SrGeSe₃ (C2/m) was studied in r2SCAN+rVV10 and r2SCAN, where its mean energy of the longitudinal polar phonons equals 20 meV.